According to r²SCAN+D3(BJ), a neutral molybdenum-on-tungsten antisite defect (Mo_W) in a sheet of Mo2WS6 (supercell of 36 atoms) has an E_vac − E_VBM of 6.09 eV.

At the DFT (PBE) level, aluminum on the germanium site (Al_Ge) (site 1 of 3) in ordered Ge1.5Sn1.5N4 (No. 6) (substituted fraction x = 1/6) (remark: doubtful) shows a total spin moment ms of the cell of 0.356 Bohr magnetons and a largest atomic spin magnetic moment of 0.088 Bohr magnetons.

At the DFT (PBEsol) level, a thin (110)-oriented layer of indium arsenide (InAs) (thickness of about 9 Å, with substitution of the outermost As by N) shows a computed energy band gap of 0.16 eV.

According to DFT (PBE), the (001) surface plane of indium bismuthide (InBi) (No. 129) (19.5 Å thick film) (remark: doubtful) has a N(E) within ~0.2 eV of EF of 0.288 states/eV per atom.

According to PET-MAD-S 1.6 (machine-learned potential), NbTaO3 (No. 8) has a bulk modulus B of 190 GPa.

At the DFT (LDA) level, a neutral vacancy on the germanium sublattice (V_Ge) (site 1 of 2) in SnGe2N4 (No. 11) (vs. pure elements, 28 atoms/cell) (remark: doubtful: it includes the strain energy of another functional's geometry) shows a defect formation enthalpy ΔHf of 9.88 eV.

At the SevenNet-l3i5 (machine-learned potential) level, a neutral vacancy on the oxygen sublattice (V_O) in a sheet of tin monoxide (SnO) (O-rich environment, 36 atoms per supercell) shows a defect formation enthalpy ΔHf of 3.92 eV.

At the DFT (PBEsol) level, tungsten on the hafnium site (W_Hf) in ordered Hf0.5Zr0.5Si (No. 26) (25% W doping) shows a lattice constant a of 3.755 angstrom, a b of 5.193 angstrom, a c-axis lattice parameter of 6.798 angstrom, an average distance from the dopant site to its 7 nearest neighbors of 2.683 angstrom and a volume change per atom of -2.490 %.

According to r²SCAN+D3(BJ), a neutral vacancy on the oxygen sublattice (V_O) (site 4 of 4) in Sn5CdO6 (No. 25) (supercell of 24 atoms) has a N(E) within ~0.4 eV of EF of 0.110 states/eV per atom.

At the PET-OMat-S (machine-learned potential) level, Ni2Pt3Co3 (No. 160) shows an arithmetic mean of the Voigt and Reuss shear moduli of 90.72 GPa, an E_VRH of 235.6 GPa, a single-crystal elastic constant C11 of 366.3 GPa, a single-crystal elastic constant C12 of 141.9 GPa, a single-crystal elastic constant C13 of 106.4 GPa and a single-crystal elastic constant C33 of 322.5 GPa.

According to DFT (LDA), W3Ta(110) surface (No. 225) (9.0 Å thick film) has an average nearest-neighbor distance ⟨dNN⟩ of 2.670 angstrom, a separation of the film's two opposite outermost atomic planes of 6.715 angstrom and a shortest nearest-neighbor distance of 2.643 angstrom.

At the rSCAN level, TiZr2N3 (No. 10) shows a N(E) within ~0.4 eV of EF of 0.392 states/eV per atom.